First-principles data

- orthorhombic LaPt<sub>2</sub>Ge (space group Pnma, no. 62): optPBE-vdW (remark: doubtful: it includes the strain energy of another functional's geometry) formation energy -0.99 eV per atom
- Mg3RhGa2 (space group Immm), (010) surface, 8.8 Å film: DFT (r2SCAN) work function 4.20 eV
- rock salt InAs (space group Fm-3m, no. 225): mBEEF (remark: doubtful) density of states within about 0.4 eV of the Fermi level 0.540 states/eV per atom
- tetragonal Ca<sub>2</sub>PdCu<sub>4</sub>Ge<sub>3</sub> (space group P-4m2, no. 115), point defect Ge<sub>i</sub><sup>×</sup>, 30-atom simulation cell, with respect to the elemental phases: mBEEF (remark: doubtful: it includes the strain energy of another functional's geometry) formation energy 1.37 eV
- Ta3V5Mo4Os4 (space group P-43m): revTPSS (remark: doubtful: it includes the strain energy of another functional's geometry) energy of mixing from Ta2MoOs and V2MoOs in the Fm-3m structure 43.31 meV/atom
- orthorhombic Zn<sub>3</sub>Se<sub>2</sub>Te (space group Imm2, no. 44), point defect As<sub>Se</sub>, substitution level 1/10: DFT (r2SCAN) lattice constant a 4.096 Å, lattice constant b 12.33 Å, lattice constant c 5.825 Å, mean distance from the doped site to its 4 nearest neighbours 2.392 Å, change in volume per atom -0.278 %
- CsAlH2 (space group Cmcm), (100) surface, 8.9 Å film: hybrid DFT (HSE06) electron affinity 2.11 eV
- Y5CuGa4 (space group P4/mmm), (101) surface, 13.7 Å film: DFT (r2SCAN) work function 3.58 eV
- tetragonal Mn<sub>2</sub>Al (space group I4/mmm, no. 139), (110) facet, t<sub>film</sub> = 9.7 Å: DFT (LDA) (remark: doubtful: it includes the strain energy of another functional's geometry) surface energy 2.73 J/m²
- BeCd4Se4S (space group I-4): PET-OMAD-S+D3(BJ) (machine-learned potential) formation energy -0.57 eV per atom
- Pt3TeSSe4 (space group P3m1): DFT (r2SCAN) density of states within about 0.4 eV of the Fermi level 0.228 states/eV per atom
- tetragonal MoNi<sub>14</sub>Ga (space group P4/mmm, no. 123), point defect Pt<sub>Ni</sub> (site 1 of 5), substitution level 1/28: DFT (LDA) density of states within about 0.4 eV of the Fermi level 1.520 states/eV per atom, spin polarisation near the Fermi level -19.36 %, net spin moment of the cell 6.024 μB, largest spin moment on one atom 0.529 μB
- wurtzite-derived MgGeN<sub>2</sub>, point defect Mn<sub>Ge</sub>, substitution level 1/8: DFT (r2SCAN) substitution energy 1.08 eV
- rhombohedral Mg<sub>3</sub>VRh<sub>4</sub> (space group R-3m, no. 166), (10-10) facet, t<sub>film</sub> = 5.0 Å: PET-OMat-S (machine-learned potential) surface energy 1.77 J/m²
- orthorhombic Pt<sub>2</sub>B (space group Fddd, no. 70), (010) facet, t<sub>film</sub> = 10.7 Å: r2SCAN+SOC (remark: doubtful: it includes the strain energy of another functional's geometry) surface energy 1.54 J/m²
- monoclinic Pb<sub>3</sub>SSe<sub>2</sub> (space group P2<sub>1</sub>/m, no. 11), (100) facet, t<sub>film</sub> = 14.8 Å: hybrid DFT (HSE06) ionization energy 5.08 eV
- Hf3Pt2NiAl3 (space group P-62m): BLYP density of states within about 0.4 eV of the Fermi level 0.418 states/eV per atom
- monoclinic Cu<sub>2</sub>HgSiSe<sub>2</sub>Te<sub>2</sub> (space group C2, no. 5), point defect I<sub>Se</sub>, substitution level 1/8: DFT (PBEsol) calculated gap between filled and empty levels 0.000 eV
- orthorhombic Zr<sub>3</sub>IrN (space group Cmcm, no. 63), point defect B<sub>i</sub><sup>×</sup>, 30 atoms/cell: DFT (PBEsol) density of states within about 0.4 eV of the Fermi level 0.622 states/eV per atom
- rhombohedral Ca<sub>2</sub>Mg<sub>4</sub>Zn (space group R-3m, no. 166): DFT (LDA) formation energy -0.09 eV per atom
- alpha-MoB2 (space group P6/mmm): optB88-vdW density of states within about 0.4 eV of the Fermi level 0.516 states/eV per atom
- tetragonal MgZr<sub>3</sub>Co<sub>2</sub> (space group P4/mmm, no. 123), (110) facet, t<sub>film</sub> = 4.3 Å: DFT (r2SCAN) work function 3.56 eV
- orthorhombic Cd2O4Sn, rhenium substitutional on tin, 1 in 4: hybrid DFT (HSE06) (remark: doubtful: differences from other cells or methods may come from unequal k-meshes, smearings or other settings) largest spin moment on one atom 1.802 μB
- orthorhombic Pd<sub>4</sub>Ni<sub>4</sub>SnGe<sub>3</sub> (space group Fmm2, no. 42): DFT (PBEsol) bulk modulus 176 GPa
- bcc W: PET-MAD-S 1.6 (machine-learned potential) shear modulus (Hill average) 125.8 GPa, Young's modulus (Hill average) 319.9 GPa, elastic constant C11 410.2 GPa, elastic constant C12 145.5 GPa, elastic constant C44 121.5 GPa, Poisson's ratio (Hill average) 0.272; vs experimental value: shear modulus = 148 GPa (polycrystal, 293 K), Young's modulus = 406 GPa (bcc, 298 K), C11 = 533 GPa (bcc), C12 = 203 GPa (cubic, single crystal, 298 K), C44 = 160.7 GPa (single crystal, 300 K, adiabatic), Poisson's ratio = 0.28 (bulk)
- tetragonal Ca<sub>2</sub>YAg (space group P4mm, no. 99), point defect V<sub>Y</sub><sup>×</sup>, 32-atom simulation cell, with respect to the elemental phases: hybrid DFT (HSE06) (remark: doubtful: it includes the strain energy of another functional's geometry) formation energy 1.06 eV
- tetragonal Zn<sub>2</sub>GeSiAs<sub>4</sub> (space group I-42m, no. 121), point defect Ga<sub>Si</sub>, substitution level 1/4: r2SCAN+SOC substitution energy -0.29 eV
- wolframite-type MgWO<sub>4</sub> (space group P2/c, no. 13): WC (remark: doubtful: it includes the strain energy of another functional's geometry) formation energy -2.47 eV per atom; vs experimental value: formation enthalpy = -345.2 kcal/mol (298 K)
- cubic CoNiZnGe (space group F-43m, no. 216), point defect Ge<sub>Ni</sub><sup>×</sup>, 32-atom simulation cell, with respect to the elemental phases: DFT (r2SCAN) formation energy 3.35 eV
- orthorhombic perovskite SmScO<sub>3</sub>, (100) facet, t<sub>film</sub> = 8.6 Å: PET-OMat-S (machine-learned potential) surface energy 1.15 J/m²
- monoclinic RbO<sub>2</sub> (space group C2/c, no. 15), (010) facet, t<sub>film</sub> = 4.5 Å: hybrid DFT (HSE06) (remark: doubtful) calculated smallest direct gap 0.778 eV
- orthorhombic Ag<sub>2</sub>GeSSe<sub>2</sub> (space group Cmc2<sub>1</sub>, no. 36), point defect Sb<sub>Ge</sub>, substitution level 1/6: DFT (PBEsol) substitution energy 0.63 eV